{"compound": "copper adatoms on the (111) face of copper", "system": "0.9 nm² cell", "method": "RPBE//rev-vdW-DF2", "remark": "not checked against measurements", "average formation energy per adsorbate at a coverage of 1.1 nm⁻², relative to bulk Cu [eV]": 0.70, "average formation energy per adsorbate at a coverage of 17.7 nm⁻², relative to bulk Cu [eV]": -0.01, "average formation energy per adsorbate at a coverage of 21.1 nm⁻², relative to bulk Cu [eV]": 0.20}
{"compound": "an adlayer of CN on Al/Ni-terminated NiAl(110)", "system": "0.94 nm² cell", "method": "optB88-vdW//rev-vdW-DF2", "remark": "not checked against measurements", "mean formation energy per adsorbate at 1.1 per nm², referenced to CH₄(g), NH₃(g) and H₂(g) [eV]": 2.18, "mean formation energy per adsorbate at 3.2 per nm², referenced to CH₄(g), NH₃(g) and H₂(g) [eV]": 2.27, "mean formation energy per adsorbate at 4.3 per nm², referenced to CH₄(g), NH₃(g) and H₂(g) [eV]": 2.26, "mean formation energy per adsorbate at 6.4 per nm², referenced to CH₄(g), NH₃(g) and H₂(g) [eV]": 2.27, "mean formation energy per adsorbate at 8.5 per nm², referenced to CH₄(g), NH₃(g) and H₂(g) [eV]": 2.45, "mean formation energy per adsorbate at 9.6 per nm², referenced to CH₄(g), NH₃(g) and H₂(g) [eV]": 2.56}